silicon (100)-(2×1) surface, dimer dangling bonds each saturated by one H, reaction Si-H* + GaMe3 → Si-GaMe2* + CH4 (ligand exchange on a hydrogen-ended surface), 1.18 nm² cell by transition-state theory on ωB97M-V//r2SCAN+rVV10 with a CCSD(T) cluster correction (remark: not checked against measurements) -> log k (base 10, s⁻¹) referenced to the adsorbed state, T = 300 °C 1.0, log k (base 10, s⁻¹) referenced to the adsorbed state, T = 400 °C 2.7